Calculated properties

| Compound | Symmetry | Case | Theory | Remark | Highest zone-center phonon [cm-1] |
|---|---|---|---|---|---|
| MgCdSe2 | P4/mmm, #123 | - | PET-OMAD-S (machine-learned potential) | without LO-TO splitting | 182 |
| SnHfO3 | P2_1/m, #11 | - | r2SCAN | without LO-TO splitting | 684 |
| Al5N2PAs2 | Cm, #8 | - | PET-OMat-S (machine-learned potential) | without LO-TO splitting | 614 |
| CdZnSSe | P-4m2 | - | PBEsol | without LO-TO splitting | 295 |
| CaRhNiGa2 | I-4m2 | - | HSEsol | without LO-TO splitting | 278 |
| TiTaCu | P4/nmm, #129 | at 3 GPa | SevenNet-l3i5 (machine-learned potential) | without LO-TO splitting | 255 |
| Cs2Ga2As2O | C2/m | - | HSE06 | without LO-TO splitting | 649 |
| BaZn3 | P4/mmm | - | PBEsol | without LO-TO splitting | 157 |